Calculated properties

CuAgIn₂Sn₂Se₈ (space group No. 44) by HSE06 hybrid DFT => energy of mixing from CuInSnSe4 and AgInSnSe4 in the Imma structure 5.695 meV/atom